Nb4CN2 (I-4m2), (100) surface, 4.4 Å film by DFT (PBE) (remark: doubtful: it includes the strain energy of another functional's geometry) => surface energy per unit area 1.6 J/m^2